Calculated properties

Formula  Space group  Case  Functional  Remark  Result
As at the Σ17 (530)[001] symmetric tilt grain boundary in bcc Mo  -  one solute atom per 0.87 nm²  PBEsol  the same calculation in r2SCAN missed its lab check  segregation energy from a substitutional site in bulk Mo (negative if bound) (most stable site) -0.86 eV
amorphous In-Ga-Zn oxide (In:Ga:Zn = 1:4:1)  -  O atom (bonded to 1 In, 2 Ga and 1 Zn; 3.08 Å from the defect) at an O vacancy (charge 0; the missing O was bonded to 1 In and 3 Ga; nearest metals Ga at 1.5 Å, Ga at 2.0 Å, Ga at 2.4 Å, In at 2.5 Å and Ga at 3.2 Å)  LAK on r2SCAN geometries  such values missed their lab check; a learned potential made the glass  quadrupole coupling C_Q of ¹⁷O 2.75 MHz
non-crystalline Ga-Zn oxide of metal composition Ga:Zn = 1:2  -  O atom (neighbours Ga at 1.80 Å (which has 4 O), Zn at 1.88 Å (4 O), Zn at 2.03 Å (5 O); 2.35 Å from the defect) at interstitial H (charge -1; as H on metal; nearest metals Ga at 1.6 Å, Zn at 1.7 Å, Zn at 2.8 Å, Ga at 3.1 Å and Zn at 3.4 Å)  r2SCAN ΔSCF  not checked against measurements; a learned potential made the glass; usually not the lowest form at this charge; includes a lasting rearrangement of the glass; without the cell's charged background, about 0.2 eV higher per unit of positive charge  core-level O 1s binding-energy shift (relative to its element's mean in the defect-free film) -0.58 eV
amorphous HfOF2  -  reaction Hf* + 4 F* + 3 Sn(acac)2(g) → Hf vacancy + HfF(acac)3(g) + 3 SnF(acac)(g) at a top Hf atom (originally bonded to 6 F), 1.39 nm² cell  ωB97M-V//r2SCAN+rVV10  r2SCAN+rVV10 missed its lab check on which materials etch; one site of one small amorphous model  overall reaction energy per atom removed 2.06 eV
amorphous InGaZnO_x (In/Ga/Zn molar ratio 5/1/6)  -  O atom (of a hydroxyl; neighbours Zn at 2.04 Å (which has 4 O), Zn at 2.22 Å (5 O), In at 2.52 Å (6 O); H at 0.970 Å; 0.97 Å from the defect) at interstitial H (charge +1; as a hydroxyl; nearest metals Zn at 2.4 Å, Ga at 2.6 Å, Zn at 2.6 Å, Zn at 2.7 Å and In at 2.8 Å)  r2SCAN with a full core hole  such values missed their lab check; a learned potential made the glass  shift of the onset of the O K-edge absorption (relative to the same atom without the defect) 1.79 eV; shift of the centroid of the O K-edge absorption (relative to the same atom without the defect) 0.70 eV
amorphous InGaZnO_x (In/Ga/Zn molar ratio 2/1/3)  -  In atom (with a share of the trapped electrons; neighbours O at 2.10, 2.16, 2.18 and 2.20 Å; nearest metal Zn at 3.10 Å; 1.94 Å from the defect) at an O vacancy (charge 0; the missing O was bonded to 3 In and 1 Zn; nearest metals Zn at 1.9 Å, In at 1.9 Å, In at 2.1 Å, In at 2.3 Å and Ga at 3.3 Å)  HSE06 on r2SCAN geometries  such values missed their lab check, which had only other elements; a learned potential made the glass  quadrupole coupling C_Q of ¹¹⁵In -143 MHz; field-gradient asymmetry η 0.74
dangling bond on a silicon atom with two Si and one O nearest neighbors, in the vicinity of the HfSiO₄/Si(001) interface  -  0.7 Å into the Si from interface 1, the upper (001) face of Si against HfSiO4, total charge 0, reaction: Si• + HF → Si-F + H  HSE06 + transition-state theory with a kT/h prefactor  one path at one site in one model; the released atom ends up bonded, not free; not checked against measurements  log10 of the zero-point-corrected forward rate per second (at 125 °C) 2.1; log10 of the zero-point-corrected forward rate per second (at 400 °C) 6.7; log10 of the zero-point-corrected reverse rate per second (at 125 °C) -9.2; log10 of the zero-point-corrected reverse rate per second (at 400 °C) 0.1
non-crystalline In-Zn oxide of metal composition In:Zn = 1:5  -  O atom (bonded to 4 Zn; 3.29 Å from the defect) at interstitial H (charge +1; as a hydroxyl; nearest metals Zn at 2.4 Å, Zn at 2.5 Å, Zn at 2.5 Å, Zn at 2.6 Å and Zn at 2.6 Å)  r2SCAN  such values missed their lab check; a learned potential made the glass; includes a lasting rearrangement of the glass  quadrupole coupling C_Q of ¹⁷O -2.33 MHz; field-gradient asymmetry η 0.62
elementary step Si₂H₆* → 2 SiH₃* on a NiSi(111) slab exposing both Ni and Si and precovered with 2.6 PF₃/nm²  -  1.16 nm² cell  r2SCAN+rVV10//rev-vdW-DF2  the same calculation in rev-vdW-DF2 missed its lab check on clean surfaces' barriers; the surface itself rearranges; the layer rearranges into a higher form than its reference, and a lower one may exist  activation barrier from the adsorbed reactant 0.63 eV; reverse activation barrier from the separately adsorbed products 2.39 eV
[Mg(C₂O₄)(OH)(H₂O)₃]- in aqueous media  -  octahedral, singlet, ligand bound by 2 carboxyl O; ligand, in any protonation state: oxalate  B3LYP-D4/C-PCM with no outer waters  -  O-H bond length of the most positive H 0.970 Å; zero-point energy 289.5 kJ/mol; coordination number of Mg 6
rutile SnO2  P42/mnm  Cr on Sn's site, charge 0, spin 1, about D2h symmetry, nucleus: Sn with 6 O at 2.05 to 2.08 Å, 3.16 Å from the atom with the most spin, mean of 2 alike  DD-PBE0 on HSE06 geometries  -  net spin on the atom (in its Voronoi cell) 0.007 electrons
non-crystalline In-Ga oxide of metal composition In:Ga = 3:1  -  O atom (bonded to 3 In; 2.72 Å from the defect) at interstitial H (charge -1; as H on metal; nearest metals In at 1.9 Å, In at 1.9 Å, In at 2.4 Å, In at 3.1 Å and In at 3.2 Å)  LAK on r2SCAN geometries  such values missed their lab check; a learned potential made the glass; usually not the lowest form at this charge  quadrupole coupling C_Q of ¹⁷O 5.71 MHz